- LaPdPb2Si [I4mm]: rev-vdW-DF2 formation energy -0.32 eV per atom
- In2Ga4PAs5 [P3m1]: HISS calculated electronic band gap 1.24 eV